Simulation summary

1. Cs₂GeI₄ (I4/mmm, no. 139), (100) surface, film thickness 5.8 Å: HSE06 IP 5.24 eV
2. La₄Ni₃Pb₄ (R3, no. 146), neutral Ni on the La site (7-fold site), 33-atom cell, chemical potentials of the pure elements: MACE-MPA-0 (machine-learned potential) ΔEf 0.94 eV
3. ordered Hg₀.₅Zn₀.₅O (I4̄2d, no. 122), (110) surface, film thickness 3.5 Å: PBEsol surface energy γ 0.48 J/m^2
4. LaCuOTe (P4/nmm, no. 129), Cl substituting for Te, 1-in-8 replacement: r2SCAN mean dopant–neighbour distance over the 4 closest atoms 3.233 Å, change in average atomic volume 3.251 %
5. Cu₄ZnCdGe₂Se₈ (Amm2, no. 38): PBEsol energy of mixing ΔE_mix (reference states: Cu₂ZnGeSe₄ and Cu₂CdGeSe₄, both in space group Fmm2) 3.172 meV per atom
6. Co₂Te₂ClBr (Pmm2, no. 25), neutral Te on the Co site (next to 2 Br and 4 Te), periodic cell with 24 atoms: r2SCAN+rVV10 (remark: doubtful) near-Fermi-level density of states (DOS, window half-width ≈ 0.4 eV) 0.378 states/eV per atom, total spin moment per cell 1.502 Bohr magnetons
7. GaBi₂ (I4/mmm, no. 139), (110) surface, film thickness 13.2 Å: PBEsol surface energy γ 0.42 J/m^2
8. Sr₂CuZn₂Sb₃ (P6₃/mmc, no. 194), neutral Zn self-interstitial, 48-atom cell, chemical potentials of the pure elements: r2SCAN+rVV10 ΔEf 1.46 eV